Computed values

## HCOOH adsorbate on Rh(211)
rev-vdW-DF2 results
shortest O-Rh distance (adsorbate O, surface Rh): 2.13 Å
largest O-C bond length inside the adsorbate: 1.31 Å
d(C–H) in the adsorbate: 1.10 Å
d(O–H) in the adsorbate: 1.02 Å